Compound  Symmetry  System  Theory  Remark  Result
Ta2Rh3  Fdd2  (010) surface, 6.6 Å film  HSE06  -  average DOS within approximately ±0.2 eV of the Fermi level 0.591 states/eV per atom
Sn2Cu  Fm-3m  -  HSEsol  -  theoretical bandgap energy 0.00 eV
Co2NiGe2  P-6m2  Pd replacing Ni (PdNi), 1 out of 6  r²SCAN  not the ground state  energy of substitution 0.80 eV
SrLaAgSe3  Cmcm  neutral H interstitial, 36-atom cell, from the pure elements  PBEsol  -  defect formation enthalpy ΔHf 1.63 eV